formula	case	functional	remark	segregation-induced change in GB specific resistance [fΩ m²]	RA product [fΩ m²]	average electron reflection coefficient [%]	areal Landauer conductance [×10¹⁵ S/m²]
Ru at the Σ3 (112)[1-10] symmetric tilt grain boundary (coherent twin) in bcc W	substituting for W, 2.71 solute atoms per nm²	PBEsol+SOC + Landauer transport	the same calculation in r2SCAN missed its lab check on pure metals' clean boundaries; the functionals differ widely on the added resistance; may not be converged	0.040	1.23	49.0	0.3981
fcc Ir Σ3(112)[1-10] symmetric tilt GB with Co solute	Ir-site substitution, solute areal density 5.52 nm⁻²	PBEsol + Landauer transport	the same calculation in r2SCAN missed its lab check on pure metals' clean boundaries; the functionals differ widely on the added resistance; what a magnetic solute adds depends strongly on the functional; may not be converged	0.091	0.654	56.8	0.8690